Calculated properties

LDA run on PdCuBr6 [C2/m], sheet, 1 layer finished: theoretical bandgap = 0.0 eV